Computed values

| crystal | symmetry | system | method | remark | result |
|---|---|---|---|---|---|
| Ba2ZrSnO6 | Fm-3m | neutral Zr-on-Ba antisite, 40-atom cell | LDA | doubtful: the moment doesn't fit the electron count, so bands are partly filled on this k-mesh | total spin magnetic moment of the cell 1.201 Bohr magnetons; largest local spin magnetic moment μ_spin 0.665 Bohr magnetons |
| NiPtF6 | R-3 | neutral Pt vacancy, 32-atom cell | LDA | - | total spin magnetic moment of the cell 6.001 Bohr magnetons; largest local spin magnetic moment μ_spin 1.547 Bohr magnetons |
| Ga2InScN4 | Pm | C_N defect (site 4 of 4), 1 of 16 replaced | PBEsol | - | total spin magnetic moment of the cell 1 Bohr magnetons; largest local spin magnetic moment μ_spin 0.409 Bohr magnetons |
| spinel Cr2CdS4 | - | Pt_Cr defect, dopant: Pt, 25% | WC | doubtful: the moment doesn't fit the electron count, so bands are partly filled on this k-mesh | total spin magnetic moment of the cell 8.234 Bohr magnetons; largest local spin magnetic moment μ_spin 2.723 Bohr magnetons |
| ordered Mg0.5Cd0.5Se | P3m1 | neutral H_i defect, 36-atom simulation cell | r2SCAN+D3(BJ)-ATM | doubtful: the moment doesn't fit the electron count, so bands are partly filled on this k-mesh | total spin magnetic moment of the cell 0.750 Bohr magnetons; largest local spin magnetic moment μ_spin 0.075 Bohr magnetons |
| ordered Mg0.4Zn0.6Te | Cm | Bi_Zn defect (site 3 of 3), 1 of 9 replaced | PBE | doubtful | total spin magnetic moment of the cell 0.042 Bohr magnetons; largest local spin magnetic moment μ_spin 0.015 Bohr magnetons |
| Li4Cl3Br | Cmmm | S substituting for Cl (site 2 of 2), 1 in 12 | RPBE | - | total spin magnetic moment of the cell 1 Bohr magnetons; largest local spin magnetic moment μ_spin 0.687 Bohr magnetons |
| SnPb2I6 | P-3m1 | Te_I defect (site 1 of 3), 1 of 24 replaced | HSEsol | - | total spin magnetic moment of the cell 1 Bohr magnetons; largest local spin magnetic moment μ_spin 0.314 Bohr magnetons |
| zinc-blende ScN | - | neutral Li_i defect, 32-atom simulation cell | vdW-DF | doubtful | total spin magnetic moment of the cell 1 Bohr magnetons |
| Mg2GeHfO6 | R3 | Bi_Hf defect, 1 of 4 replaced | r2SCAN+D3(BJ)-ATM | - | total spin magnetic moment of the cell 1 Bohr magnetons; largest local spin magnetic moment μ_spin 0.185 Bohr magnetons |
| In5P2As3 | Cm | neutral In vacancy (site 5 of 5), 30-atom cell | PBEsol | doubtful | total spin magnetic moment of the cell 1 Bohr magnetons |
| ordered Ge0.5Si2.5N4 | I-4 | C_N defect (next to 1 Ge and 2 Si), 1 of 16 replaced | LDA | - | total spin magnetic moment of the cell 1 Bohr magnetons; largest local spin magnetic moment μ_spin 0.225 Bohr magnetons |
| GeSi3C4 | P3m1 | neutral Ge vacancy, 32-atom cell | PBE | doubtful: the moment doesn't fit the electron count, so bands are partly filled on this k-mesh | total spin magnetic moment of the cell 0.563 Bohr magnetons; largest local spin magnetic moment μ_spin 0.162 Bohr magnetons |
| MgZn2O3 | Cmc21 | neutral Zn vacancy (site 1 of 2), 24-atom cell | PBE | - | total spin magnetic moment of the cell 1.999 Bohr magnetons; largest local spin magnetic moment μ_spin 0.370 Bohr magnetons |
| AlScLa2O6 | R-3 | Cd_Sc defect, 1 of 4 replaced | PBEsol | - | total spin magnetic moment of the cell 1 Bohr magnetons; largest local spin magnetic moment μ_spin 0.088 Bohr magnetons |
| ordered Mg0.5Zn0.5O | P3m1 | Cu_Zn defect (site 2 of 2), 1 of 8 replaced | optB88-vdW+U | - | total spin magnetic moment of the cell 0.999 Bohr magnetons; largest local spin magnetic moment μ_spin 0.549 Bohr magnetons |
| TaNbO5 | Pm | neutral Nb vacancy, 28-atom cell | PBEsol | doubtful: the moment doesn't fit the electron count, so bands are partly filled on this k-mesh | total spin magnetic moment of the cell 0.558 Bohr magnetons; largest local spin magnetic moment μ_spin 0.289 Bohr magnetons |
| SnCoNa2O4 | C2/m | neutral V_Sn defect, 32-atom simulation cell | r2SCAN+rVV10 | - | total spin magnetic moment of the cell 16 Bohr magnetons; largest local spin magnetic moment μ_spin 2.826 Bohr magnetons |
| Ge2SiN4 | Pm | neutral V_N defect (site 5 of 8), 28-atom simulation cell | LDA | doubtful | total spin magnetic moment of the cell 0.500 Bohr magnetons; largest local spin magnetic moment μ_spin 0.176 Bohr magnetons |
| NaLaTi2O6 | I-42m | Nb substituting for Ti, 25% Nb | PBEsol | doubtful | total spin magnetic moment of the cell 0.228 Bohr magnetons; largest local spin magnetic moment μ_spin 0.053 Bohr magnetons |
| ZnCd2Te3 | I-4m2 | Mn_Zn defect, 1 of 5 replaced | PBEsol | doubtful | total spin magnetic moment of the cell 5.001 Bohr magnetons |
| InSb | Cmc21 | Ti substituting for In, under +3.6% of biaxial strain in the (11-20) plane, 12.5% Ti | PBE | - | total spin magnetic moment of the cell 0.969 Bohr magnetons; largest local spin magnetic moment μ_spin 0.816 Bohr magnetons |
| GeSe2 | Fdd2 | Sb_Ge defect (site 1 of 2), dopant: Sb, 8.33% | WC | - | total spin magnetic moment of the cell 1 Bohr magnetons; largest local spin magnetic moment μ_spin 0.287 Bohr magnetons |
| ZnCd2Mg3Se6 | Cm | P_Se defect (site 5 of 6), dopant: P, 8.33% | LDA | doubtful | total spin magnetic moment of the cell 0.319 Bohr magnetons; largest local spin magnetic moment μ_spin 0.165 Bohr magnetons |